Simulation summary

* AgBi2ScS5 (Cmc21, #36): r²SCAN non-SOC r2SCAN band gap 1.15 eV
* C16H10N4O4 (P-1, #2): r²SCAN non-SOC r2SCAN band gap 3.31 eV